Computed values

r²SCAN predicts that an interstitial H at the Σ11 symmetric tilt grain boundary (113)[1-10] in NiSi2 with the fluorite (CaF2) structure (ground-state solute position, one solute per 0.72 nm² of boundary) has a minimum H-Si distance from the solute of 1.51 angstrom, a H solute charge from Bader analysis of -0.65 e and a Voronoi volume of the H solute of 11.8 Å3. r²SCAN predicts that interstitial H at the coincidence interface of Al3Sc(111) with Si-terminated 3C-SiC(111) (most stable site, one solute atom per 1.16 nm², matched at 4:13 surface cells, rotated by 13.9°, SiC strained by 4.1% and 4.1%) (remark: an idealized interface, with no sites tried inside the SiC) has a minimum H-Si distance from the solute of 1.47 angstrom, a minimum H-Sc distance from the solute of 1.80 angstrom, a H solute charge from Bader analysis of -0.80 e and a Voronoi volume of the H solute of 12.4 Å3.